Computed values

Formula & Symmetry & Case & Theory & Remark & Ionisation energy [eV] \\
\hline
Rb2PtS2 & Immm & (010) surface, ending in S over Rb2Pt, from the bulk band edges & HSE06 hybrid DFT & - & 5.13 \\
trigonal Hf$_{2}$N$_{2}$S & P-3m1, trigonal & (01-11)-oriented surface, N termination above Hf, from the bulk band edges & HSE06 hybrid DFT & - & 5.60 \\
trigonal ordered Mg$_{0.2}$Zn$_{0.8}$O & P3m1, trigonal & (11-20)-oriented surface, MgZn$_{4}$O$_{5}$ termination above MgZn$_{4}$O$_{5}$, from the bulk band edges & r2SCAN meta-GGA & - & 5.89 \\
orthorhombic Ca$_{2}$GeO$_{4}$ & Pnma, orthorhombic & (010)-oriented surface, half a layer of Ca termination above O, from the bulk band edges & r2SCAN meta-GGA & - & 5.91 \\
low-temperature Ru$_{2}$Ge$_{3}$ & - & (010)-oriented surface, Ru termination above RuGe$_{2}$, from the bulk band edges & r2SCAN meta-GGA & - & 4.63 \\
rock-salt CaSe & Fm-3m & (100) surface, ending in CaSe over CaSe, from the bulk band edges & r2SCAN+rVV10 & - & 4.92 \\
monoclinic RbGaCr$_{2}$O$_{8}$ & C2/m, monoclinic & (100)-oriented surface, O termination above O, from the bulk band edges & HSE06 hybrid DFT & - & 9.38 \\
monoclinic Sr$_{3}$CuIrO$_{6}$ & C2/c, monoclinic & (110)-oriented surface, Cu termination above O, from the bulk band edges & HSE06 hybrid DFT & - & 4.52 \\
monoclinic La$_{2}$MgPtO$_{6}$ & P2$_{1}$/c, monoclinic & (001)-oriented surface, half a layer of La$_{2}$O$_{2}$ termination above 2 O, from the bulk band edges & HSE06 hybrid DFT & - & 4.49 \\
triclinic Cs$_{2}$In$_{2}$(Te$_{4}$O$_{10}$)(TeO$_{3}$)$_{2}$ & P-1, triclinic & (012)-oriented surface, O termination above half a layer of Te, O, O and O, from the bulk band edges & r2SCAN meta-GGA & - & 6.27 \\
orthorhombic Ba$_{5}$P$_{4}$ & Pnma, orthorhombic & (100)-oriented surface, 2 Ba termination above 2 Ba and P, from the bulk band edges & r2SCAN+rVV10 & - & 2.21 \\
orthorhombic LaAuSe$_{2}$ & Pbcm, orthorhombic & (110)-oriented surface, 2 Se termination above LaSe, from the bulk band edges & r2SCAN+rVV10 & - & 5.26 \\
monoclinic BaIn$_{2}$As$_{2}$ & P2/m, monoclinic & (001)-oriented surface, In termination above As, from the bulk band edges & HSE06 hybrid DFT & - & 3.70 \\
tetragonal CaCoN & P4$_{2}$/mmc, tetragonal & (100)-oriented surface, Co$_{2}$N termination above Ca$_{2}$N, from the bulk band edges & HSE06 hybrid DFT & - & 4.82 \\
monoclinic CaGeSiO$_{5}$ & C2/c, monoclinic & (011)-oriented surface, O termination above 2 O and CaO, from the bulk band edges & r2SCAN meta-GGA & - & 7.30 \\
orthorhombic AgInTeSe & I2$_{1}$2$_{1}$2$_{1}$, orthorhombic & (110)-oriented surface, AgInSe$_{2}$ termination above AgInTe$_{2}$, from the bulk band edges & HSE06 hybrid DFT & - & 5.76 \\
skutterudite IrP$_{3}$ & Im-3, cubic & (310)-oriented surface, P termination above 2 P, 2 P (out of 3 P) and 2 Ir, from the bulk band edges & r2SCAN meta-GGA & - & 4.49 \\
ThCr2Si2-type BaCu$_{2}$S$_{2}$ & - & (101)-oriented surface, S termination above Cu, from the bulk band edges & r2SCAN meta-GGA & - & 4.60 \\
cubic Ba$_{4}$TiAs$_{4}$ & P-43n, cubic & (100)-oriented surface, 2 Ba termination above 2 As (out of Ba$_{4}$As$_{2}$) and Ti, from the bulk band edges & HSE06 hybrid DFT & - & 2.67 \\
orthorhombic Bi$_{3}$RuO$_{7}$ & C222$_{1}$, orthorhombic & (111)-oriented surface, O termination above O, 2 Bi (out of Bi$_{2}$O) and O, from the bulk band edges & r2SCAN meta-GGA & - & 4.78 \\
orthorhombic Pr$_{4}$N$_{2}$Te$_{3}$ & Pnma, orthorhombic & (011)-oriented surface, Te termination above Pr, from the bulk band edges & HSE06 hybrid DFT & 4f levels left out & 4.74 \\
monoclinic KOH·4H$_{2}$O & P2$_{1}$/c, monoclinic & (100)-oriented surface, H termination above OH$_{2}$, from the bulk band edges & r2SCAN+rVV10 & - & 5.75 \\
rhombohedral Rb$_{3}$Cr(OH)$_{6}$ & R-3c, rhombohedral & (11-20)-oriented surface, 2 Rb termination above 2 O, from the bulk band edges & r2SCAN+U & - & 3.55 \\
Ca4Nb2O9 & P21/c & (001) surface, ending in half a plane of Ca over O, from the bulk band edges & r2SCAN meta-GGA & - & 4.33 \\
trigonal Ba$_{3}$Y$_{2}$WO$_{9}$ & P-3m1, trigonal & (01-11)-oriented surface, O termination above Ba, from the bulk band edges & r2SCAN meta-GGA & - & 4.35 \\
monoclinic Sr$_{3}$Si$_{4}$P$_{6}$ & P2$_{1}$/m, monoclinic & (10-1)-oriented surface, SrSi termination above 2 P, from the bulk band edges & r2SCAN meta-GGA & - & 3.02 \\
orthorhombic ZnInCrS$_{4}$ & Imma, orthorhombic & (110)-oriented surface, half a layer of Zn termination above S, from the bulk band edges & HSE06 hybrid DFT & - & 6.58 \\
monoclinic BaZrGeO$_{5}$ & C2/c, monoclinic & (100)-oriented surface, O termination above O and BaZrGeO, from the bulk band edges & r2SCAN meta-GGA & - & 6.45 \\
triclinic Sm(IO$_{3}$)$_{3}$·2H$_{2}$O & P-1, triclinic & (010)-oriented surface, half a layer of O termination above half a layer of H, O, 2 H, half a layer of O and IO, from the bulk band edges & HSE06 hybrid DFT & 4f levels left out & 8.73 \\
Ba8Bi4OF2 & I4/mmm & (101) surface, ending in half a plane of BaO over Ba, from the bulk band edges & r2SCAN+rVV10 & - & 2.45 \\
tetragonal Cu$_{2}$HgSiSe$_{4}$ & I-42m, tetragonal & (112)-oriented surface, Se termination above Cu$_{2}$HgSi, from the bulk band edges & r2SCAN meta-GGA & - & 5.95 \\
CdI2-type MgI$_{2}$ & - & (0001)-oriented surface, I termination above Mg, from the bulk band edges & HSE06 hybrid DFT & - & 6.96 \\